DFT results

With r2SCAN, we obtain for ScZrAl2 (Pmma) a quadrupole coupling size (Zr) of 12.4 MHz, a highest NQR line (Zr) of 3.47 MHz, a field gradient Vzz (Al) of -1.94 ×10²¹ V/m², a field gradient's asymmetry (Al) of 0.49, a quadrupole coupling size (Al) of 6.87 MHz and a highest NQR line (Al) of 1.98 MHz.
With r2SCAN+U+rVV10, we obtain for CrBr2·2H2O (C2/m) an electron mass (at 2° from [10−1]) of 0.65 m_e, an electron mass (at 28° from the normal to the ab plane) of 1.2 m_e and an electron mass (along b) of 2.7 m_e.
With r2SCAN, we obtain for Ba3Pd4Sn2 (C2/m) an electrons per atom (filled shells, Ba 5p) of 6.0, a band centre from the Fermi level (filled shells, Ba 5p) of -13.89 eV, an electrons per atom (filled shells, Pd 4d) of 9.5, a band centre from the Fermi level (filled shells, Pd 4d) of -2.77 eV, an electrons per atom (filled shells, Sn 5s) of 1.6 and a band centre from the Fermi level (filled shells, Sn 5s) of -7.41 eV.
With r2SCAN, we obtain for Ag4Si (P-421c) a resistivity times mean free path along worst axis of 110 ×10⁻¹⁶ Ω m².
Calculations on YInGa2I6 (R3) with r2SCAN+rVV10 yield a field gradient Vzz (Y) of -0.112 ×10²¹ V/m², a field gradient's asymmetry (Y) of 0.00, a field gradient Vzz (In) of 0.45 ×10²¹ V/m², a field gradient's asymmetry (In) of 0.00, a quadrupole coupling size (In) of 8.45 MHz and a highest NQR line (In) of 1.41 MHz.
With r2SCAN, we obtain for Pd6In2H (Fm-3m) a colour CIELAB (L*) of 85, a colour CIELAB (a*) of -1, a colour CIELAB (b*) of 7 and a colour CIELAB (C*) of 7.
Calculations on AgGaO(SeO4) (C2/c) with r2SCAN yield a field gradient Vzz (Ag) of -6.22 ×10²¹ V/m², a field gradient's asymmetry (Ag) of 0.90, a field gradient Vzz (Ga) of -21.2 ×10²¹ V/m², a field gradient's asymmetry (Ga) of 0.18, a quadrupole coupling size (Ga) of 87.6 MHz and a highest NQR line (Ga) of 44.0 MHz.
Calculations on Y2CuIn8 (P4/mmm) with r2SCAN yield a resistivity times mean free path along worst axis of 20.8 ×10⁻¹⁶ Ω m².
Calculations on Cs2USeBr5 (I4mm) with r2SCAN+U yield an energy above hull of 70 meV/atom and a density of 4.73 g/cm³.
Calculations on Ti2FeAl3 (P6_3/mmc) with r2SCAN yield an electrons per atom (filled shells, Ti 3d) of 2.9, a band centre from the Fermi level (filled shells, Ti 3d) of -1.31 eV, an electrons per atom (filled shells, Fe 3d) of 6.8, a band centre from the Fermi level (filled shells, Fe 3d) of -2.37 eV, an electrons per atom (filled shells, Al 3p) of 2.5 and a band centre from the Fermi level (filled shells, Al 3p) of -3.44 eV.
With r2SCAN+rVV10, we obtain for Rb2CuAmCl6 (C2/m) a theoretical band gap of 0.0 eV.
With r2SCAN, we obtain for Na4LiBiO5 (C2/m) a r2SCAN gap without the coupling of 1.62 eV.